[PET-OMat-S (machine-learned potential)] TaScS2 in P-6m2 (remark: without LO-TO splitting): maximum zone-center phonon frequency (no LO-TO splitting) = 393 cm-1